Task: estimate the PET-OMat-S (machine-learned potential) result for Ti4CdSiC2 (P-6m2).
Answer: energy of formation -0.70 eV per atom

Task: estimate the PET-OMat-S (machine-learned potential) result for trigonal TaHfSi$_2$C$_4$ (P3m1, trigonal).
Answer: energy of formation -0.06 eV per atom